Computed values

When an O vacancy holding one H in amorphous Ga-Zn oxide (Ga:Zn = 5:1) (Ga–H–Zn bridge in charge state 0, Ga–H 1.54 Å, H–Zn 2.23 Å, min. H···O separation 2.63 Å) is calculated with DFT-r2SCAN (remark: a learned potential made the glass), the Bader charge of H is -0.37 e.
When the gas-phase ion-pair formation e⁻ + SiCl2(CO) → SiCl2⁻ + CO⁺ + e⁻ is calculated with r²SCAN-D4//ωB97X-D3(BJ) (remark: not checked against measurements), the thermochemical threshold energy at 0 K is 12.56 eV.
When an O atom (neighbours Zn at 1.94 Å (which has 4 O), In at 2.05 Å (6 O), In at 2.11 Å (6 O)) in amorphous oxide with a metal composition of In:Ga:Zn = 2:1:1 (no defects, quench #4, broadening = 1 eV, energy calibrated to expt. ZnO peak) is calculated with LAK with a full core hole on r²SCAN geometries (remark: such values missed their lab check; a learned potential made the glass), the onset of the O K-edge absorption (where the cross-section reaches 0.25 Mb) is 530.93 eV, the centroid of the O K-edge absorption (over 528 to 548 eV) is 538.67 eV, the peak energy of the O K-edge absorption (1st of 3 peaks) is 533.6 eV, the peak energy of the O K-edge absorption (2nd of 3 peaks) is 537.5 eV and the peak energy of the O K-edge absorption (3rd of 3 peaks) is 542.5 eV.
We ran r²SCAN+rVV10 on an O atom (bonded to H and C; donating an H bond to F) of intact adsorbed acetic acid on monoclinic HfO₂(1̄11) fluorinated to 18.3 F atoms/nm² (surface coverage 0.76 nm⁻²) (remark: the surface is metastable, as it has a lower form; a bond of the surface opens) and found that its bond length O-H is 1.00 Å, its bond length O-C is 1.30 Å, its hydrogen-bond length from H to its acceptor (donated to F) is 1.60 Å and its height above the adsorbate-free surface's top heavy atom is 1.5 Å.
We ran DFT-r2SCAN on the Cu(111)/Si-terminated 3C-SiC(111) coincidence interface containing Cl (solute at an Cu site, 0.7 Å from the interface plane, 0.72 nm² of interface per solute atom, matching 13:9 surface unit cells, rotated 13.9°, SiC at -1.4% and -1.4% strain) (remark: not checked against measurements; an idealized interface, with no sites tried inside the SiC; the solute relaxes over 1 Å off that site) and found that its segregation energy from a substitutional site in bulk Cu (negative if bound) is -0.74 eV.
When outward diffusion of N at the Cu(111) surface (2.0 N atoms/nm², from its most stable site 2.15 to 4.3 Å deep to that up to 2.15 Å deep) is calculated with BEEF-vdW on rescaled rev-vdW-DF2 geometries, the overall barrier (without zero-point energy) is 1.29 eV.
When interstitial Ar (Arᵢ) in cubic yttrium(III) oxide is calculated with DFT-r2SCAN (remark: this charge state isn't settled), the distance from the Ar atom to its nearest neighbour, O (charge -1) is 2.53 Å and the distance from the Ar atom to its nearest neighbour, O (charge -2) is 2.52 Å.
When the reaction Ni(PF3)4(g) → Ni(s) + 4 PF3(g) is calculated with optB88-vdW//rev-vdW-DF2 (remark: this method missed its lab check, putting depositions too far uphill), the electronic reaction energy is 1.89 eV, the reaction free energy with each gas at 1 bar (200 °C) is -0.61 eV, the reaction free energy with each gas at 1 bar (300 °C) is -1.08 eV and the reaction free energy with each gas at 1 bar (400 °C) is -1.54 eV.
We ran r²SCAN ΔSCF on r²SCAN+rVV10 geometries on a C atom (in C9H17N2O3Zr; bonded to 3 H and N; one of 4 alike) of the adsorbed product of the step O-Zr(C5H5)(NMe2)2* + O3 → O-Zr(NMe2)2(C5H5O3)* (earlier: ZrCp(NMe2)3 binds at O-H and loses NMe2 as HNMe2) on hydroxylated monoclinic ZrO₂(1̄11) surface (4.5 bridging OH/nm²) (surface coverage 0.75 nm⁻²) (remark: its lab check passed, but had no case like this; the product may have lower forms) and found that its core-level C 1s binding energy (from the vacuum level of the adsorbate-free surface, calibrated to one measured line) is 289.96 eV.
We ran optB88-vdW//r²SCAN+rVV10 on trimethylgallium adsorbed on a full inhibitor layer of aniline (bound by aniline → C6H6N* + ½ H2; 2.6 per nm²) on bare Mo(110) (1.54 nm² cell) (remark: not checked against measurements) and found that its molecular adsorption energy (negative if bound) is -0.76 eV.
We ran r²SCAN-D4//ωB97X-D3(BJ) on gaseous CoCl2(NMe3) (name: dichloro(trimethylamine)cobalt) (remark: not checked against measurements; a ground state's spin is unsure) and found that its adiabatic ionization energy (the cation is in loosely held pieces) is 8.61 eV.
We ran transition-state theory on r²SCAN+rVV10 on the reaction PH2* → PH* + H* (decomposition of an adsorbed fragment; the group's H moves to a surface Si atom that is two bonds from its site, and its P atom bonds to a surface Si atom that is bonded to its site) at the two atoms of one dimer (Si-PH2 and Si-H) on otherwise clean silicon (001)-2×1 surface with one germanium atom just beneath the site (periodic surface cell, 2.36 nm²) (remark: this method missed its lab check on barriers; a bare dimer is flat rather than buckled in some state) and found that its log10 of the rate constant of crossing the barrier in s⁻¹ (400 °C) is 7.0, its log10 of the rate constant of crossing the barrier in s⁻¹ (600 °C) is 8.3, its log10 of the rate constant of crossing the barrier in s⁻¹ (800 °C) is 9.1 and its log10 of the rate constant of crossing the barrier in s⁻¹ (1000 °C) is 9.7.
When an N atom (bonded to 3 C; one of 2 alike) of gaseous tetramethylethylenediamine (tmeda) (molecule in isolation) is calculated with r²SCAN ΔSCF on r²SCAN+rVV10 geometries, the core-level N 1s binding energy (from the vacuum level, calibrated to one measured line) is 404.56 eV, the core-level N 1s binding-energy shift (relative to N bonded to 3 H in gaseous NH3) is -0.96 eV, the initial-state part of the N 1s shift (relative to N bonded to 3 H in gaseous NH3) is 0.48 eV and the final-state (screening) part of the N 1s shift (relative to N bonded to 3 H in gaseous NH3) is -1.44 eV.
When gaseous AlCl3(NH3) (name: amminetrichloroaluminium) is calculated with PBE0-D3(BJ)//ωB97X-D3(BJ) (remark: not checked against measurements), the vertical ionization energy is 10.48 eV, the adiabatic ionization energy is 10.10 eV, the vertical electron affinity is 0.24 eV, the adiabatic electron affinity is 0.40 eV and the anion vertical detachment energy is 0.46 eV.
We ran LAK on r²SCAN geometries on an O atom (bonded to 2 In and 1 Ga; to 2 In, 1 Ga and 1 Zn without the defect; 2.52 Å from the defect) at an O vacancy holding one H (charge -1; as H on metal; the missing O was bonded to 2 Ga and 1 Zn; nearest metals In at 2.0 Å, In at 2.1 Å, In at 2.4 Å, Ga at 2.8 Å and Ga at 3.5 Å) in amorphous-phase InGaZnO₄ (remark: such values missed their lab check; a learned potential made the glass; it may ionize in a larger cell; metals trap two of the electrons, and in HSE06 such forms are almost never as stable as charge +1) and found that its quadrupole coupling C_Q of ¹⁷O is 5.11 MHz.
When the aqueous cleavage of the Si-N bond of SiH(NH2)2-NHSiH3 (a cluster model of hydrogen-rich nitride or polysilazane) by water (helped by H3PO4) (3 further explicit waters, etchant at 1 mol/L, associative path) is calculated with r²SCAN-D4/SMD//B3LYP-D4 (remark: this method missed its lab check), the Gibbs energy of the reactant complex relative to the separated reactants (25 °C) is -8.0 kJ/mol, the Gibbs energy of the first transition state relative to the separated reactants (Si-O forms, 25 °C) is 1.2 kJ/mol, the Gibbs energy of the first intermediate relative to the separated reactants (adduct, 25 °C) is -32.4 kJ/mol, the Gibbs energy of the second transition state relative to the separated reactants (2 H transfers, 25 °C) is -19.9 kJ/mol, the Gibbs energy of the second intermediate relative to the separated reactants (adduct, 25 °C) is -71.8 kJ/mol and the Gibbs energy of the third transition state relative to the separated reactants (Si-O forms, 25 °C) is -31.6 kJ/mol.
We ran PBE0-D3(BJ)//ωB97X-D3(BJ) on the gas-phase dissociative electron attachment e⁻ + Si(NH2)(OMe)3 → Si(NH2)(OMe)2⁻ + OCH3 (remark: not checked against measurements) and found that its thermochemical threshold energy at 0 K is 3.89 eV.
We ran DFT-HSE06 on calcium- and titanium-codoped wurtzite AlN, with 4.17% and 4.17% of cation sites occupied, respectively (zero stress, one Al₄₄Ca₂Ti₂N₄₈ special quasirandom structure (SQS)) (remark: not checked against measurements) and found that its lattice constant a is 3.142 Å and its lattice constant c is 4.994 Å.
When a single Nb adatom on a 1-ML pseudomorphic Nb film on W(110) is calculated with r²SCAN+rVV10 (remark: this method missed its lab check on metal adatoms; the added element's arrangement is assumed), the adsorption energy from the free atom (negative if bound) is -5.109 eV.
We ran r²SCAN on r²SCAN+rVV10 geometries on a free-standing (100) film of 6 cation layers cut from rutile (P42/mnm) TiO2 (2×2 cell, with 1 H2O taken up on each face per 54 Å² cell) (remark: not checked against measurements; sensitive to the arrangement of H) and found that its magnitude of the difference between its faces' vacuum levels is 0.01 eV.
When the reaction cyclo[C(CH2CH3)CH2CH2CHCH]* → EtCpH* + H* on Ni-terminated δ-Ni2Si(100) (axes b < a < c) (EtCpH: 1-ethylcyclopentadiene) is calculated with harmonic transition-state theory on rev-vdW-DF2 (remark: this method missed its lab check on barriers), the log10 of the forward rate constant in s⁻¹ (200 °C) is 11.5, the log10 of the forward rate constant in s⁻¹ (300 °C) is 11.7, the log10 of the forward rate constant in s⁻¹ (400 °C) is 11.8 and the log10 of the backward rate constant in s⁻¹ (300 °C, per site at unit coverages) is 8.5.
When an O atom (bonded to 2 In and 1 Zn at 1.97 to 2.07 Å) in amorphous In-Ga-Zn oxide (In:Ga:Zn = 5:1:3) (defect-free, quenched sample 4) is calculated with HSE06 on r²SCAN geometries (remark: such values missed their lab check; a learned potential made the glass), the quadrupole coupling C_Q of ¹⁷O is 5.28 MHz.
We ran HSE06 on r²SCAN geometries on a Zn atom (neighbours O at 2.02, 2.10, 2.15 and 2.27 Å; H at 1.69 Å; nearest metal In at 3.01 Å; 1.69 Å from the defect) at an O vacancy holding two H (charge 0; as two H on metals; the missing O was bonded to 1 In and 3 Zn; nearest metals Zn at 1.8 Å, In at 2.1 Å, Zn at 2.1 Å, Zn at 2.6 Å and Zn at 3.5 Å) in amorphous In-Ga-Zn oxide (In:Ga:Zn = 1:1:2) (remark: such values missed their lab check; a learned potential made the glass) and found that its quadrupole coupling C_Q of ⁶⁷Zn is -13.2 MHz and its field-gradient asymmetry η is 0.19.
When the NO(ads) layer on ScSi(010) (Sc/Si-term., c < a < b) (cell cross-section 1.16 nm^2) is calculated with r²SCAN+rVV10//rev-vdW-DF2 (remark: not checked against measurements; the surface itself rearranges; lies above a mixture of thinner and denser layers in rev-vdW-DF2; the program warned about an electronic state), the mean adsorption energy per adsorbate (negative if bound) (5.2 per nm²) is -3.42 eV.